Within DFT-r2SCAN, one impact of a neutral 25 eV Ar atom on Si(100)-(2×1), with one H on each dimer atom, after adding 5.1 HF per nm² (incident along the normal, on a line that passes 1.55 Å from F 0.4 Å above the top and 1.44 Å from Si 0.5 Å below the top, slab at 0 K, at the moment of the greatest force on the projectile) (remark: not checked against measurements; one trajectory, not a mean) is found to have a potential energy relative to the slab at rest and the projectile at infinity of 4.23 eV.